Calculated properties

Calculations on the MgY4In3 (100) surface (#139) (7.9 Å thick film) with r2SCAN meta-GGA yield a D(E) averaged from about 0.2 eV below to about 0.2 eV above EF of 0.960 states/eV per atom. Calculations on Sn substituting for Sb in Sr4SbTe3 (Pm-3m) (1 in 4) with r2SCAN meta-GGA yield an energy of substitution of 1.3 eV. With GGA-PBEsol, we obtain for a neutral As antisite on the Sb site in InAl3As3Sb (#156) (32-site supercell, all Δμ = 0 relative to the elemental phases) a defect formation energy of -0.7 eV. With TM, we obtain for vanadium substituting for Al (next to 6 Al and 6 Co) in Co2Al5 (#194) (substitution level 1/20) (remark: doubtful: it includes the strain energy of another functional's geometry) an energy of substitution of 0.6 eV. Calculations on the Cu3Au-type PtNi3 (311) surface (6.5 Å thick film) with WC (remark: doubtful: it includes the strain energy of another functional's geometry) yield an E_surf of 2.8 J/m^2. With SevenNet-l3i5 (machine-learned potential), we obtain for a neutral vacant Si site (next to 6 Ti) in Ti5MoC4Si2 (#156) (48-site supercell, all Δμ = 0 relative to the elemental phases) a defect formation energy of 2.3 eV. Calculations on Ni2Fe2CoPd2 (#6) with TM (remark: doubtful: it includes the strain energy of another functional's geometry) yield a ΔHf of 0.1 eV atom⁻¹. With r²SCAN+SOC, we obtain for Lu substituting for Nb in Nb3Ir (#223) (substitution level 1/24) (remark: doubtful) an energy of substitution of 0.7 eV. With HISS, we obtain for an isolated sheet of La2GeI2 (#166) (layer count 1) a calculated electronic band gap of 0.9 eV. With GGA-PBEsol, we obtain for a neutral vacant In site (11-fold site) in ZrPtIn5 (#123) (28-site supercell, all Δμ = 0 relative to the elemental phases) a defect formation energy of 0.4 eV. With HSE06 hybrid DFT, we obtain for the MnCo (100) surface (#51) (7.8 Å thick film) a calculated electronic band gap of 0.0 eV. With PET-OMat-S (machine-learned potential), we obtain for Mg2Ge2PSb3 (#5) a Debye temperature (elastic) of 238.3 K. With r2SCAN meta-GGA, we obtain for the (100) surface of Pt7Ga2Sn (I4/mmm) (4.0 Å film) a work function of 5.1 eV. With GGA-PBEsol, we obtain for MgLaRu (#157) a D(E) averaged from about 0.4 eV below to about 0.4 eV above EF of 0.580 states/eV per atom. With r2SCAN meta-GGA, we obtain for the (110) surface of ScSbSe (P4/nmm) (8.0 Å film) an E_surf of 0.5 J/m^2. Calculations on NiCu7Zn4 (P-1) with HSE12s yield a D(E) averaged from about 0.4 eV below to about 0.4 eV above EF of 0.234 states/eV per atom. With BEEF-vdW, we obtain for Fe3As (#194) a D(E) averaged from about 0.2 eV below to about 0.2 eV above EF of 0.579 states/eV per atom, a spin polarization ratio near the Fermi energy of -12.51 % and a maximum spin magnetic moment on a single atom of 2.510 Bohr magnetons. Calculations on GdNi2Pd2In (#44) with r2SCAN meta-GGA yield a magnetic moment of 1.1 μB per atom. Calculations on CrRh8 (#139) with HISS yield a calculated electronic band gap of 0.0 eV. With BLYP, we obtain for a neutral vacant F site (3-fold site) in Ba2CuF6 (#64) (36-atom supercell) a total spin magnetic moment of the cell of 3 Bohr magnetons and a maximum spin magnetic moment on a single atom of 0.591 Bohr magnetons. Calculations on Mg3Au2Zn (#123) with r2SCAN meta-GGA yield a ΔHf of -0.4 eV atom⁻¹. With SOGGA, we obtain for a neutral vacant Fe site (site 1 of 4) in Fe15Co (#221) (32-atom supercell) a D(E) averaged from about 0.4 eV below to about 0.4 eV above EF of 0.957 states/eV per atom, a spin polarization ratio near the Fermi energy of 24.72 %, a total spin magnetic moment of the cell of 67.23 Bohr magnetons and a maximum spin magnetic moment on a single atom of 2.323 Bohr magnetons. Calculations on the Co2PtCu2 (110) surface (#71) (4.2 Å thick film) with GGA-PBEsol yield an E_surf of 1.9 J/m^2. Calculations on Zr3PtPd2Al3 (#189) with PET-OMat-S (machine-learned potential) (remark: doubtful: it relaxed to a cell whose proportions differ from the given one's by over 8%; without LO-TO splitting) yield a highest phonon wavenumber at q = 0 (without LO–TO splitting) of 311 cm^-1. With GGA-PBEsol, we obtain for a neutral vacant P site (site 5 of 5) in Ga8P5As3 (#160) (48-site supercell, all Δμ = 0 relative to the elemental phases) a defect formation energy of 3.3 eV. Calculations on InGa3Al4SbAs7 (#1) with PET-OMAD-S (machine-learned potential) yield an incompressibility of 61 GPa. With GGA-PBEsol, we obtain for CrIrNi (P21/m) a D(E) averaged from about 0.2 eV below to about 0.2 eV above EF of 0.802 states/eV per atom, a Voigt–Reuss–Hill shear modulus of 136.9 GPa, an aggregate Young's modulus Y (VRH) of 357.1 GPa, a νH of 0.304, a polycrystalline P-wave velocity of 5.869 km s⁻¹ and a polycrystalline shear wave velocity of 3.113 km s⁻¹. Calculations on the Cr3Si4 (110) surface (#139) (8.5 Å thick film) with r²SCAN+rVV10 yield a work function of 4.5 eV. Calculations on the Ba2Sr2Ca3 (010) surface (#2) (17.0 Å thick film) with GGA-PBEsol yield a work function of 2.7 eV. With N12, we obtain for Bi substituting for Ge (site 1 of 2) in GeS2 (germanium disulfide) (#43) (substitution level 1/12) a total spin magnetic moment of the cell of 1 Bohr magnetons and a maximum spin magnetic moment on a single atom of 0.203 Bohr magnetons. With MACE-MPA-0 (machine-learned potential), we obtain for a neutral H interstitial in BaMg4In8 (C2/m) (26-atom cell, from the pure elements) a defect formation energy of 0.1 eV. Calculations on HfWTi2O8 (#115) with TM (remark: doubtful: it includes the strain energy of another functional's geometry) yield a ΔHf of -2.8 eV atom⁻¹.